crystal	space group	case	functional	remark	result
Al₃PtTi₂	P6₃/mmc	+3% biaxial strain parallel to (0001), zero out-of-plane strain	GGA-PBEsol	doubtful	elastic strain energy 25.19 meV per atom
ZrTiO4	P21	+3.38% shear strain between [010] and [001]	PET-OMAD-S (machine-learned potential)	-	elastic strain energy 2.926 meV per atom; τ_shear 2.756 GPa